First-principles data

We ran transition-state theory on HSE06-D3(BJ)//r2SCAN+rVV10 on the reaction C2H6ClOSi* + H* → C2H7ClOSi at a full inhibitor layer of dichlorodimethylsilane (bound by SiMe2Cl2 + H* → SiC2H6Cl* + HCl; 3.3 per nm²) on a-HfO2 (6.7 OH/nm²) (in-plane cell area 1.19 nm²) (remark: r2SCAN+rVV10 missed its lab check on layers' densities and losses; one patch of a glass that a learned potential made; the loss may only thin the layer; the saddle may be that of another motion) and found that its log₁₀ of the net reaction rate per surface site (s⁻¹) at 150 °C, side reactions ignored is 0.3, its log₁₀ of the net reaction rate per surface site (s⁻¹) at 250 °C, side reactions ignored is 4.0, its log₁₀ of the net reaction rate per surface site (s⁻¹) at 350 °C, side reactions ignored is 6.4 and its log₁₀ of the net reaction rate per surface site (s⁻¹) at 450 °C, side reactions ignored is 8.0.